Calculated properties

formula & system & method & remark & energy of adsorption before reaction (negative = favourable) [eV] & ΣE(isolated products) − ΣE(isolated reactants) [eV] & rxn energy (sep. reactants → sep. products, best site found) [eV] & ΔE$_{rxn}$ from isolated reactants to adsorbed products (before desorption) [eV] \\
\hline
amorphous SiO$_2$ with 4.1 × 10¹⁴ F atoms/cm² & etch step (*O)SiF3 + ClF3(g) → *OClF2 + SiF4(g) (ClF3 breaking the last Si-O back bond; once the site has reacted with 2 HF), at the Si atom initially coordinated to three F at 1.56, 1.57 and 1.57 Å and one O at 1.60 Å, breaking the 1.60 Å bond, 1.45 nm² supercell & HSE06-D3(BJ)//r2SCAN+rVV10 & not checked against measurements; one patch of a glass that a learned potential made; one site of one small amorphous model; the surface is metastable, as it has a lower form & -0.34 & 0.51 & -0.52 & 0.13 \\